Formula & Case & Theory & Remark & Reaction energy ΔE for taking up the ligand [eV] \\
\hline
α-AlF$_3$(01-12) with one extra AlF$_3$ formula unit & reaction AlCl2* + F* + HCl(g) → AlCl3* + HF(g) at the added Al atom (originally bonded to 5 F), surface area of 1.92 nm² per cell & ωB97M-V//r2SCAN+rVV10 & not checked against measurements; a state may be metastable & 0.48 \\